Calculated properties

According to r²SCAN on r²SCAN+rVV10 geometries, one Xe atom in densified amorphous SiO2 network (at the migration bottleneck of one glass model, inside a ring with 7 Si and 7 O members, centred 1.89 Å from the nearest atom before gas insertion, tightest contact 2.73 Å from guest Xe to host O) (remark: not checked against measurements; the glass is a bond-switching model) has a barrier to permeation (highest point of the easiest path through the glass, relative to the free gas) of 5.05 eV and a barrier to diffusion (highest point of the easiest path through the glass, relative to the lowest site) of 3.91 eV.